Simulation summary

crystal	symmetry	case	method	remark	result
cubic gold (Au)	Fm-3m, cubic	migration of a substitutional Ta impurity atom into a neighboring V_Au, 2.92 Å hop along (0, 0.5, 0.5) in fractional coordinates	RPBE	not checked against measurements; may depend on the cell's size	migration energy Em 1.29 eV
P at the Σ9 symmetric tilt grain boundary with [1-10] tilt axis and (114) habit plane in fcc Ir	-	substitutional at an Ir site 0.5 Å from the GB plane, one solute per 1.25 nm²	DFT-r2SCAN	this method missed its lab check	E_seg relative to a substitutional site in bulk Ir (negative if bound) -1.20 eV